Zr2O2TeS in P21, Br substituting for S, 1 in 4 | r²SCAN | calculated largest gap near E_F 1.866 eV | calculated E_LUMO − E_HOMO 0.000 eV
Al2PAs in R3m, under -1.2% of biaxial strain in the (0001) plane ({111} on the underlying cubic axes) | HSEsol | calculated largest gap near E_F 1.847 eV | calculated E_LUMO − E_HOMO 1.847 eV
Sb₆SeTe₈ in Cm | PBEsol+D3(BJ) | calculated largest gap near E_F 0.217 eV | calculated E_LUMO − E_HOMO 0.217 eV
GeO₄Sn in Pnc2 | PBEsol | calculated largest gap near E_F 1.319 eV | calculated E_LUMO − E_HOMO 1.319 eV
AlGaIn₄N₆ in P3m1, neutral point defect v(N) (site 6 of 6), 36-atom simulation cell | PBE | calculated largest gap near E_F 0.589 eV | calculated E_LUMO − E_HOMO 0.000 eV
SnPtS2Se2 in Imm2 | r2SCAN+D3(BJ) | calculated largest gap near E_F 0.595 eV | calculated E_LUMO − E_HOMO 0.595 eV
MgO₂Zn in P3m1, point defect Cu(Zn) (site 1 of 2), 12.5% Cu doping | HSEsol | calculated largest gap near E_F 1.556 eV | calculated E_LUMO − E_HOMO 0.000 eV | total spin magnetic moment of the cell 1 μ_B | maximum atom-resolved spin moment 0.617 μ_B; vs experiment: Mg0.5Zn0.5O (alloy): band gap = 4.5 eV (film)
MgZnSe2 in P3m1, P substituting for Se (site 2 of 6), 1 in 18 | PBE0 | calculated largest gap near E_F 2.462 eV | calculated E_LUMO − E_HOMO 0.000 eV